First-principles data

| formula | case | theory | remark | optical (vertical) defect level for charge +1 → 0, referenced to the valence band edge of Al₀.₂₅Ga₀.₇₅N [eV] | Franck-Condon relaxation energy in charge state 0 after the vertical transition from +1 [eV] | optical (vertical) defect level for charge 0 → +1, referenced to the valence band edge of Al₀.₂₅Ga₀.₇₅N [eV] | Franck-Condon relaxation energy in charge state +1 after the vertical transition from 0 [eV] | ΔQ (+1/0) [amu^½ Å] |
|---|---|---|---|---|---|---|---|---|
| V_Ga near the Si₃N₄/Al₀.₂₅Ga₀.₇₅N interface on the polar faces of Al₀.₂₅Ga₀.₇₅N | 3.2 Å into the Al0.25Ga0.75N from interface 1, the metal face, (0001), of Al0.25Ga0.75N against Si3N4, at a site bonded to 4 N | HSE06 | one site in one model; a metastable level; a broken-symmetry spin state; this method missed its lab check | 1.37 | 0.45 | 0.34 | 0.58 | 2.0 |